r2SCAN+rVV10 run on a 5-layer stack of WS2 in AbA BcB CaC AbA BcB stacking, sites lettered from the bottom, anions in capitals finished: vdW gap d_vdW between layers 1 and 2 from the bottom (atomic plane to atomic plane) = 3.131 Å, vdW gap d_vdW between layers 2 and 3 from the bottom (atomic plane to atomic plane) = 3.120 Å, vdW gap d_vdW between layers 3 and 4 from the bottom (atomic plane to atomic plane) = 3.120 Å, vdW gap d_vdW between layers 4 and 5 from the bottom (atomic plane to atomic plane) = 3.131 Å
optB86b-vdW run on a 5-layer stack of BN in Ab Ca Ab Bc Ca stacking, sites lettered from the bottom, anions in capitals (remark: not checked against measurements) finished: vdW gap d_vdW between layers 1 and 2 from the bottom (atomic plane to atomic plane) = 3.255 Å, vdW gap d_vdW between layers 2 and 3 from the bottom (atomic plane to atomic plane) = 3.247 Å, vdW gap d_vdW between layers 3 and 4 from the bottom (atomic plane to atomic plane) = 3.250 Å, vdW gap d_vdW between layers 4 and 5 from the bottom (atomic plane to atomic plane) = 3.258 Å